Calculated properties

compound	space group	system	method	remark	ionization energy [eV]	experiment
(0 1 0)-oriented Ga2SeTe2 surface	Cc, #9	t_film = 14.0 Å	DFT (LDA)	-	5.40	-
zinc telluride (ZnTe)	Pmmn, #59	(0 1 0)-oriented surface, t_film = 13.2 Å	DFT-PBEsol	-	5.06	ZnTe (phase not stated): ionisation energy = 5.76 eV (photothreshold)
SnSiGe2	Pmc21	(010) surface, 14.2 Å film, hydrogen-capped	vdW-DF2	-	4.48	-
PH4I	P4/nmm, #129	two-dimensional (2D) nanosheet, 3 ML	HSE06+D3	-	7.30	-
(11-20)-oriented rhombohedral ScCuO2 surface	-	t_film = 9.6 Å	DFT-HSE06	-	5.04	-
SrCaMgP2	-	(110)-oriented film, ~8 Å thick, indexed on the ordered crystal's axes, outermost Ca replaced by Ba	DFT (LDA)	-	2.66	-
(0 1 0)-oriented Ga2SSeTe surface	Cc, #9	t_film = 10.3 Å	DFT-r2SCAN	-	5.47	-
Ag2AlF5	-	(010)-oriented film, ~14 Å thick, indexed on the ordered crystal's axes, outermost F replaced by Cl	DFT-r2SCAN	-	7.68	-
(1 0 0)-oriented ordered Cd0.2Hg0.2Zn0.6Se surface	Imm2, #44	t_film = 4.1 Å	DFT (LDA)	-	5.54	-
K2CuCoH6	-	(11-20) film, about 11 Å thick (on the ordered crystal's own axes)	DFT-r2SCAN	-	3.02	-
ScSeCl	-	neutral Sc vacancy in a sheet, 36-atom cell	DFT-HSE06	doubtful	7.24	-
Cu2SnCl6	-	two-dimensional (2D) nanosheet	r2SCAN+D3(BJ)-ATM	-	6.01	-